Relaxed structures from a DFT study of the Zn vacancy at the Se core of the 30° Shockley partial in ZnSe (F-43m)

They can include metastable forms and reference structures, such as a clean host or a free molecule. Learned potentials proposed many of the starting structures, and made any amorphous part.

The defect in the dipole's cell (Se288Zn287, charge -2), relaxed in r2SCAN:
575
Lattice="21.4935 -19.6491 0.9503 20.2659 19.6491 -1.1305 0 0 16.0278" pbc="T T T"
Se 11.006 9.389 -0.547
Zn 27.243 10.281 -0.514
Se 27.25 12.705 -0.473
Se 22.661 6.135 -0.352
Zn 17.977 6.912 -0.354
Zn 24.947 6.983 -0.41
Se 17.989 9.384 -0.383
Se 24.941 9.422 -0.426
Zn 13.332 10.174 -0.447
Zn 20.298 10.208 -0.376
Se 13.358 12.661 -0.439
Se 20.321 12.665 -0.352
Zn 15.689 13.456 -0.365
Zn 22.64 13.506 -0.381
Zn 22.699 3.685 -0.271
Se 22.681 15.953 -0.309
Zn 18.082 16.755 -0.268
Se 25.248 -0.421 -0.067
Zn 20.569 0.399 -0.082
Zn 27.485 0.47 -0.09
Se 23.12 -3.68 0.1
Zn 25.42 -2.879 0.124
Zn 18.414 -2.846 0.095
Se 11.626 -0.317 0.071
Se 16.149 -3.684 0.169
Se 30.205 -3.623 0.231
Se 13.925 -6.965 0.344
Zn 30.188 -6.132 0.32
Zn 11.571 -2.688 0.336
Zn 9.309 -6.1 0.564
Se 9.301 -3.693 0.644
Zn 32.556 -2.917 0.573
Se 37.235 -3.722 0.661
Zn 4.749 -2.839 0.759
Se 39.69 -0.43 0.806
Se 4.827 -0.389 0.865
Se 32.767 -0.417 0.856
Zn 37.415 0.412 0.858
Zn 9.519 0.239 1.029
Zn 2.56 0.427 0.956
Se 37.581 2.859 1.061
Zn 5.121 3.683 1.166
Zn 33.08 3.798 1.205
Se 33.066 6.209 1.275
Zn 30.74 0.672 1.403
Se 9.8 2.783 1.353
Zn 7.518 6.919 1.357
Se 30.752 3.036 1.453
Zn 12.204 3.485 1.467
Se 12.159 6.044 1.516
Zn 28.406 7.041 1.462
Se 28.408 9.459 1.476
Zn 26.101 13.531 1.542
Se 26.128 6.164 1.589
Zn 14.468 6.862 1.584
Zn 21.468 6.94 1.649
Se 14.492 9.359 1.563
Se 21.466 9.395 1.625
Zn 16.808 10.172 1.616
Zn 23.771 10.236 1.584
Se 16.842 12.646 1.638
Se 23.784 12.679 1.614
Se 16.921 2.821 1.685
Se 23.893 2.86 1.741
Zn 19.191 3.642 1.728
Zn 26.148 3.73 1.662
Se 19.175 6.112 1.655
Zn 19.165 13.471 1.656
Se 19.216 15.932 1.728
Zn 21.549 16.776 1.705
Se 14.819 -0.448 1.905
Se 21.785 -0.419 1.936
Se 28.709 -0.405 1.938
Zn 17.038 0.335 1.926
Zn 24.051 0.415 1.917
Se 24.245 -16.764 2.102
Zn 19.643 -15.947 2.134
Se 19.627 -3.683 2.105
Se 26.641 -3.672 2.148
Zn 21.913 -2.868 2.089
Se 19.704 -13.498 2.211
Se 26.656 -13.493 2.212
Zn 22.031 -12.672 2.187
Se 22.044 -10.216 2.213
Zn 24.367 -9.408 2.224
Se 17.386 -6.952 2.238
Se 24.356 -6.943 2.194
Zn 19.683 -6.122 2.187
Zn 26.674 -6.149 2.235
Zn 28.959 -2.894 2.192
Zn 14.991 -2.794 2.2
Zn 15.125 -12.639 2.297
Se 15.108 -10.216 2.335
Se 29.015 -10.238 2.302
Zn 17.417 -9.382 2.255
Se 31.354 -6.946 2.345
Zn 12.762 -6.104 2.346
Se 12.718 -3.713 2.309
Zn 31.344 -9.445 2.392
Zn 10.462 -9.373 2.49
Se 10.454 -6.961 2.543
Zn 33.692 -6.186 2.51
Se 33.736 -3.698 2.579
Zn 36.091 -2.908 2.668
Zn 8.189 -2.832 2.673
Se 5.854 -3.689 2.75
Se 36.233 -0.438 2.847
Zn 40.862 0.416 2.82
Se 1.379 -0.413 2.948
Zn 5.992 0.417 2.891
Zn 33.991 0.462 2.881
Se 8.22 -0.423 2.962
Zn 36.477 3.716 3.077
Se 6.245 2.877 3.183
Se 34.149 2.887 3.186
Zn 8.65 3.601 3.314
Zn 31.909 7.03 3.297
Se 8.656 6.102 3.377
Zn 29.548 3.832 3.472
Se 29.588 6.236 3.451
Zn 11.004 6.866 3.491
Se 11.003 9.374 3.459
Zn 27.238 10.269 3.492
Se 27.24 12.691 3.533
Se 13.411 2.77 3.584
Se 15.673 6.087 3.607
Zn 17.975 6.902 3.647
Zn 24.944 6.978 3.596
Se 17.982 9.373 3.623
Se 24.936 9.416 3.581
Zn 13.329 10.165 3.556
Zn 20.292 10.2 3.629
Se 13.355 12.653 3.567
Zn 15.686 13.452 3.641
Zn 22.635 13.499 3.627
Se 20.424 2.85 3.748
Se 27.331 2.892 3.67
Zn 15.697 3.597 3.655
Zn 22.699 3.682 3.733
Se 22.657 6.131 3.655
Se 20.315 12.658 3.655
Se 22.672 15.947 3.698
Zn 18.079 16.753 3.738
Se 11.493 -0.557 3.869
Se 18.33 -0.427 3.942
Se 25.249 -0.423 3.939
Zn 13.725 0.277 3.917
Zn 20.589 0.399 3.925
Zn 27.485 0.468 3.916
Se 20.766 -16.779 4.13
Zn 23.108 -15.949 4.11
Se 23.121 -3.683 4.106
Zn 18.437 -2.862 4.105
Zn 25.422 -2.881 4.131
Se 23.172 -13.489 4.189
Zn 18.568 -12.664 4.223
Zn 25.512 -12.685 4.214
Se 25.528 -10.214 4.234
Zn 20.884 -9.398 4.218
Se 20.864 -6.95 4.193
Zn 23.171 -6.139 4.19
Se 16.169 -3.712 4.187
Se 30.205 -3.622 4.239
Se 16.247 -13.496 4.288
Se 18.57 -10.222 4.254
Zn 13.946 -9.389 4.348
Zn 27.86 -9.422 4.296
Se 13.921 -6.974 4.342
Se 27.864 -6.936 4.254
Zn 16.218 -6.13 4.252
Zn 30.187 -6.131 4.329
Zn 11.606 -2.864 4.369
Se 11.628 -10.203 4.475
Zn 9.298 -6.133 4.566
Zn 32.556 -2.917 4.581
Se 9.291 -3.729 4.651
Se 37.232 -3.726 4.667
Zn 4.739 -2.851 4.771
Se 39.687 -0.432 4.812
Se 4.799 -0.401 4.888
Se 32.768 -0.418 4.864
Zn 37.413 0.412 4.865
Zn 2.538 0.427 4.97
Zn 9.65 0.308 5.08
Se 37.58 2.859 5.069
Zn 5.108 3.681 5.188
Zn 33.08 3.797 5.212
Se 9.819 2.801 5.343
Se 33.065 6.209 5.283
Zn 30.74 0.672 5.41
Zn 7.512 6.914 5.372
Se 30.751 3.036 5.46
Zn 12.197 3.519 5.54
Se 12.164 6.045 5.52
Zn 28.406 7.035 5.469
Se 28.407 9.453 5.483
Se 26.127 6.161 5.596
Zn 14.478 6.862 5.597
Se 14.49 9.354 5.569
Se 21.463 9.393 5.632
Zn 16.807 10.168 5.623
Zn 23.769 10.233 5.591
Se 16.838 12.641 5.644
Se 23.78 12.675 5.621
Zn 26.099 13.524 5.551
Se 16.934 2.834 5.705
Se 23.893 2.858 5.746
Zn 19.219 3.65 5.737
Zn 26.148 3.728 5.668
Se 19.173 6.113 5.662
Zn 21.469 6.939 5.655
Zn 19.161 13.468 5.662
Se 19.21 15.928 5.734
Zn 21.542 16.773 5.713
Se 21.791 -0.422 5.944
Se 28.709 -0.405 5.945
Zn 17.131 0.375 5.923
Zn 24.058 0.414 5.924
Se 14.876 -0.439 6.018
Se 24.236 -16.766 6.114
Zn 19.643 -15.947 6.143
Se 19.636 -3.689 6.117
Zn 21.923 -2.871 6.097
Se 19.702 -13.498 6.219
Se 26.652 -13.496 6.223
Zn 22.03 -12.674 6.197
Se 22.043 -10.218 6.222
Zn 24.366 -9.409 6.235
Se 24.356 -6.945 6.202
Zn 26.673 -6.151 6.246
Zn 19.688 -6.13 6.196
Se 26.641 -3.673 6.156
Zn 14.989 -2.865 6.176
Zn 28.959 -2.894 6.199
Zn 15.124 -12.641 6.304
Se 15.105 -10.217 6.343
Se 29.013 -10.243 6.311
Zn 17.418 -9.391 6.266
Se 17.39 -6.96 6.254
Zn 31.343 -9.454 6.398
Se 31.353 -6.953 6.351
Zn 12.773 -6.154 6.364
Se 12.733 -3.757 6.355
Zn 10.462 -9.387 6.496
Se 10.455 -6.976 6.546
Zn 33.69 -6.19 6.516
Se 33.735 -3.702 6.586
Zn 36.09 -2.91 6.675
Zn 8.19 -2.844 6.675
Se 5.853 -3.696 6.756
Zn 40.852 0.415 6.829
Se 8.23 -0.428 6.909
Se 36.233 -0.44 6.855
Zn 5.996 0.409 6.896
Zn 33.991 0.462 6.889
Se 1.366 -0.417 6.959
Zn 36.476 3.717 7.085
Se 6.256 2.868 7.19
Se 34.148 2.887 7.194
Zn 8.661 3.585 7.345
Zn 31.909 7.031 7.306
Se 8.66 6.087 7.383
Zn 29.549 3.832 7.48
Se 29.588 6.236 7.459
Zn 11.004 6.858 7.509
Se 11.003 9.366 7.464
Zn 27.237 10.265 7.499
Se 27.239 12.686 7.54
Se 13.419 2.792 7.615
Se 15.675 6.091 7.62
Zn 24.945 6.977 7.603
Se 17.981 9.373 7.631
Se 24.935 9.414 7.588
Zn 13.327 10.162 7.565
Zn 20.292 10.199 7.637
Se 13.354 12.65 7.574
Zn 15.685 13.45 7.648
Zn 22.632 13.496 7.634
Se 27.331 2.893 7.677
Zn 15.717 3.609 7.692
Zn 22.706 3.683 7.742
Se 22.658 6.131 7.661
Zn 17.98 6.904 7.659
Se 20.313 12.656 7.661
Se 22.668 15.943 7.703
Zn 18.078 16.752 7.747
Se 20.43 2.85 7.759
Se 11.465 -0.554 7.874
Se 25.251 -0.422 7.947
Zn 20.6 0.401 7.932
Zn 27.488 0.469 7.924
Se 18.334 -0.425 7.95
Zn 13.654 0.331 8.023
Se 20.765 -16.78 8.139
Zn 23.108 -15.95 8.126
Se 23.124 -3.683 8.115
Zn 18.446 -2.866 8.112
Zn 25.424 -2.88 8.139
Se 23.172 -13.491 8.198
Zn 18.567 -12.665 8.232
Zn 25.513 -12.69 8.23
Se 25.529 -10.218 8.243
Zn 20.883 -9.399 8.227
Se 20.865 -6.951 8.203
Zn 23.171 -6.14 8.198
Se 16.169 -3.697 8.191
Se 30.204 -3.623 8.245
Se 16.245 -13.495 8.297
Se 18.569 -10.223 8.265
Zn 27.863 -9.434 8.311
Se 27.864 -6.944 8.262
Zn 16.219 -6.124 8.26
Zn 30.185 -6.132 8.334
Zn 13.949 -9.395 8.362
Se 13.927 -6.979 8.368
Zn 11.587 -2.863 8.39
Se 11.628 -10.203 8.486
Zn 9.3 -6.145 8.57
Se 9.287 -3.743 8.649
Zn 32.555 -2.918 8.587
Se 37.231 -3.728 8.675
Zn 4.735 -2.857 8.777
Se 39.686 -0.433 8.824
Se 4.795 -0.41 8.881
Se 32.767 -0.418 8.871
Zn 37.412 0.411 8.873
Zn 2.541 0.426 8.972
Zn 9.577 0.27 9.088
Se 37.579 2.858 9.076
Zn 5.134 3.668 9.211
Zn 33.08 3.799 9.22
Se 33.065 6.211 9.292
Zn 30.741 0.673 9.418
Se 9.834 2.771 9.353
Zn 7.53 6.878 9.403
Se 30.751 3.037 9.468
Se 12.163 6.044 9.53
Zn 28.407 7.039 9.477
Se 28.408 9.457 9.491
Zn 12.204 3.513 9.608
Se 26.129 6.163 9.603
Zn 14.475 6.865 9.617
Se 14.491 9.357 9.577
Se 21.464 9.393 9.639
Zn 16.808 10.17 9.633
Zn 23.769 10.231 9.599
Se 23.777 12.671 9.628
Zn 26.095 13.519 9.559
Se 16.94 2.841 9.723
Zn 26.15 3.729 9.676
Se 19.177 6.116 9.671
Zn 21.473 6.94 9.664
Se 16.839 12.643 9.652
Zn 19.163 13.469 9.671
Se 19.213 15.929 9.742
Zn 21.547 16.773 9.721
Se 23.895 2.86 9.755
Zn 19.225 3.654 9.752
Zn 17.138 0.384 9.942
Zn 24.058 0.416 9.932
Se 14.883 -0.428 10.022
Se 21.79 -0.419 9.953
Se 28.71 -0.404 9.954
Se 24.25 -16.768 10.121
Se 19.635 -3.686 10.125
Zn 21.922 -2.869 10.105
Zn 19.641 -15.948 10.151
Se 19.702 -13.499 10.227
Se 26.659 -13.507 10.232
Zn 22.029 -12.673 10.205
Se 22.043 -10.217 10.229
Zn 24.365 -9.408 10.242
Se 24.357 -6.943 10.209
Zn 19.687 -6.127 10.204
Se 26.641 -3.672 10.164
Zn 14.989 -2.856 10.195
Zn 28.96 -2.894 10.206
Zn 15.124 -12.638 10.315
Se 29.018 -10.267 10.321
Zn 17.416 -9.383 10.274
Se 17.387 -6.951 10.263
Zn 26.674 -6.149 10.251
Se 15.106 -10.214 10.359
Zn 31.338 -9.45 10.399
Se 31.352 -6.951 10.354
Zn 12.765 -6.138 10.381
Se 12.728 -3.737 10.367
Zn 10.462 -9.377 10.508
Zn 33.689 -6.19 10.522
Se 10.451 -6.965 10.561
Se 33.734 -3.701 10.592
Zn 36.09 -2.91 10.681
Zn 8.163 -2.819 10.653
Se 5.84 -3.707 10.761
Zn 40.861 0.414 10.837
Se 8.255 -0.459 10.94
Se 36.232 -0.44 10.863
Zn 6.051 0.368 10.87
Zn 33.991 0.462 10.896
Se 1.376 -0.417 10.967
Zn 36.477 3.715 11.092
Se 6.28 2.842 11.204
Se 34.148 2.887 11.201
Zn 31.91 7.037 11.314
Zn 8.715 3.46 11.414
Se 8.675 6.023 11.403
Zn 29.549 3.835 11.488
Se 29.589 6.24 11.468
Zn 10.987 6.878 11.506
Se 10.999 9.382 11.463
Zn 27.241 10.273 11.508
Se 27.245 12.694 11.548
Se 13.418 2.783 11.642
Se 15.68 6.097 11.628
Zn 24.948 6.981 11.611
Se 17.986 9.379 11.638
Se 24.939 9.418 11.595
Zn 13.327 10.168 11.572
Zn 20.296 10.204 11.645
Se 13.355 12.656 11.58
Zn 22.637 13.501 11.641
Se 27.332 2.895 11.685
Zn 15.698 3.606 11.717
Se 22.661 6.135 11.669
Zn 17.981 6.908 11.67
Se 20.318 12.661 11.669
Zn 15.687 13.454 11.655
Se 22.676 15.948 11.712
Se 20.432 2.855 11.77
Zn 22.706 3.686 11.751
Zn 18.081 16.754 11.754
Se 11.454 -0.486 11.917
Zn 20.593 0.405 11.942
Zn 27.487 0.47 11.931
Se 18.331 -0.418 11.96
Se 25.249 -0.42 11.955
Se 20.767 -16.781 12.144
Zn 23.11 -15.952 12.127
Se 23.122 -3.681 12.123
Zn 18.432 -2.857 12.118
Zn 25.423 -2.879 12.146
Zn 13.711 0.262 12.112
Se 23.173 -13.491 12.203
Zn 18.568 -12.663 12.238
Zn 25.513 -12.688 12.231
Se 25.53 -10.216 12.247
Zn 20.884 -9.396 12.234
Se 20.865 -6.948 12.21
Zn 23.171 -6.137 12.205
Se 16.158 -3.681 12.207
Se 16.247 -13.496 12.304
Se 18.57 -10.221 12.27
Zn 27.864 -9.429 12.307
Se 27.865 -6.941 12.266
Zn 16.213 -6.102 12.27
Zn 30.187 -6.133 12.341
Se 30.205 -3.624 12.253
Zn 13.946 -9.376 12.374
Se 13.921 -6.959 12.383
Zn 11.588 -2.81 12.398
Se 11.628 -10.195 12.495
Zn 9.3 -6.107 12.585
Se 9.279 -3.709 12.649
Zn 32.556 -2.918 12.594
Se 37.233 -3.724 12.681
Zn 4.745 -2.845 12.784
Se 39.689 -0.432 12.83
Se 4.823 -0.4 12.888
Se 32.767 -0.418 12.877
Zn 37.415 0.411 12.879
Zn 2.563 0.424 12.977
Se 37.581 2.858 13.082
Zn 5.129 3.673 13.191
Zn 33.08 3.8 13.227
Se 33.066 6.211 13.298
Zn 30.74 0.673 13.425
Se 9.93 2.75 13.445
Zn 7.529 6.901 13.371
Se 30.752 3.038 13.475
Se 12.174 6.132 13.521
Zn 28.408 7.044 13.485
Se 28.411 9.463 13.499
Zn 12.247 3.636 13.644
Se 26.13 6.166 13.611
Zn 14.496 6.893 13.625
Se 14.502 9.382 13.583
Se 21.469 9.399 13.646
Zn 16.818 10.184 13.639
Zn 23.773 10.239 13.606
Se 23.786 12.681 13.635
Zn 26.104 13.533 13.564
Se 16.936 2.84 13.729
Zn 26.15 3.732 13.684
Se 19.18 6.121 13.679
Zn 21.473 6.945 13.671
Se 16.845 12.655 13.659
Zn 19.169 13.476 13.677
Se 19.218 15.935 13.749
Zn 21.551 16.778 13.727
Se 23.895 2.862 13.764
Zn 19.207 3.654 13.759
Zn 17.042 0.353 13.926
Zn 24.052 0.417 13.939
Se 21.786 -0.417 13.961
Se 28.709 -0.404 13.96
Zn 10.515 0.229 13.984
Se 24.249 -16.767 14.123
Se 19.628 -3.681 14.131
Zn 21.914 -2.866 14.111
Zn 19.643 -15.947 14.156
Se 19.703 -13.498 14.233
Se 26.661 -13.5 14.23
Zn 22.031 -12.672 14.21
Se 22.044 -10.216 14.235
Zn 24.366 -9.407 14.246
Se 24.357 -6.942 14.216
Zn 19.684 -6.12 14.209
Se 26.641 -3.672 14.17
Zn 28.959 -2.894 14.213
Zn 14.977 -2.731 14.198
Se 14.811 -0.354 14.161
Zn 15.125 -12.638 14.319
Se 29.018 -10.251 14.318
Zn 17.417 -9.38 14.278
Se 17.388 -6.95 14.264
Zn 26.674 -6.149 14.256
Se 15.108 -10.214 14.36
Zn 31.344 -9.45 14.41
Se 31.354 -6.949 14.364
Zn 12.759 -6.089 14.394
Se 12.723 -3.688 14.377
Zn 10.464 -9.364 14.515
Zn 33.691 -6.187 14.53
Se 10.453 -6.95 14.567
Se 33.736 -3.699 14.599
Zn 36.091 -2.909 14.689
Zn 8.19 -2.816 14.69
Se 5.858 -3.688 14.77
Zn 40.866 0.415 14.842
Se 8.248 -0.417 14.918
Se 36.233 -0.438 14.869
Zn 6.03 0.439 14.883
Zn 33.991 0.462 14.902
Se 1.383 -0.412 14.971
Zn 36.477 3.716 15.098
Se 6.279 2.89 15.197
Se 34.149 2.887 15.207
Zn 31.91 7.037 15.319
Zn 8.707 3.606 15.35
Se 8.668 6.11 15.395
Zn 29.549 3.834 15.494
Se 29.589 6.239 15.474
Zn 11.013 6.881 15.53
Se 13.395 2.749 15.57
Se 15.684 6.1 15.632
Se 27.332 2.894 15.692
Zn 15.619 3.593 15.69
Se 20.427 2.853 15.775
Se 18.313 -0.415 15.961
Zn 23.111 -15.95 16.129
Se 20.768 -16.779 16.15
Se 23.175 -13.49 16.208
Zn 18.569 -12.663 16.244
Zn 25.516 -12.687 16.231
Zn 20.884 -9.395 16.239
Se 20.863 -6.947 16.215
Zn 23.169 -6.136 16.211
Se 16.248 -13.496 16.309
Se 18.571 -10.221 16.274
Se 25.53 -10.214 16.253
Zn 27.864 -9.427 16.311
Se 27.865 -6.939 16.272
Zn 16.214 -6.094 16.266
Zn 13.947 -9.379 16.372
Se 11.629 -10.197 16.499
